compound & functional & remark & result \\
\hline
P63/mmc MoS2(0001) on P-3m1 MgO2H2(0001) & r2SCAN+rVV10 & - & work of separation 0.318 J/m^2; shortest interfacial contact distance 2.79 Å; interfacial dipole energy 0.405 eV \\
FePd(100) deposited on tetragonal ZrO$_{2}$(100) & r2SCAN+rVV10 with HSE06 band edges & this method failed a lab check: a barrier's change between two metals on one substrate & E$_{c}$ − E$_{F}$ at the interface 1.17 eV; E$_{F}$ − E$_{v}$ at the interface 4.53 eV \\
RhSi on GaP(001) & DFT-r2SCAN & - & interfacial energy per unit area (γ$_{int}$) 1.47 J/m^2 \\
CdTe(100) covered by CsF(100) & r2SCAN+rVV10 & - & work of separation 0.340 J/m^2; shortest interfacial contact distance 2.26 Å; interfacial dipole energy -2.24 eV \\